Computed values

formula; case; functional; remark; result
an O vacancy with added H near the interface of Al2O3 on As-terminated In0.5Ga0.5As(001); 2.8 Å into the amorphous Al2O3 from interface 1, the upper As-terminated (001) face of In0.5Ga0.5As against Al2O3; HSE; "one site in one model; shallow levels aren't counted"; charge state stable throughout the band gap of In0.5Ga0.5As 1 e
bare 4H-SiC(11-20); "surface Si atom (bonded to 3 C, and to Cl of the adsorbate; 0.1 Å below the adsorbate-free surface's top heavy atom; Si-C 1.78 to 1.87 Å, Si-adsorbate Cl 2.21 Å) beside intact adsorbed HfCl4, coverage 0.93 per nm²"; r2SCAN on r2SCAN+rVV10 geometries; -; "ground-state Bader charge of Si 2.75 e; final-state Bader charge of Si, including the core-hole charge 1.80 e"